DFT results

We ran the study of a defect (r²SCAN, against HSE06's band edges) on a gold interstitial defect (Au_i) in antifluorite dimagnesium carbide and found that its defect formation enthalpy at mid-gap EF under the growth conditions most favourable to the defect is 5.43 eV and its midgap interstitial formation energy E_form relative to the elemental phase is 3.70 eV.